LaScO3 in P3m1, No. 156; PBE (remark: doubtful); direction-averaged hole mass mh (harmonic mean) 4.481 m0
Na4CaCS in P-6m2, No. 187; r²SCAN (remark: doubtful); electronic DOS in a window of about ±0.2 eV centered on the Fermi energy 0.084 states/eV per atom